Sn3Pt2S10 (C2/m), sheet, 2 layers by r2SCAN+rVV10 => electron effective mass 0.90 m₀
V5Al (Cmmm), (100) surface, 8.6 Å film by DFT-r2SCAN => electronic density of states near the Fermi level (within about 0.2 eV) 1.179 states/eV per atom